DFT results

* Al₂PN, 2D form: RPBE (remark: doubtful: the cell and its end members may not have kept one structure) ΔE_mix vs. isostructural 2D AlN and 2D AlP 178.4 meV per atom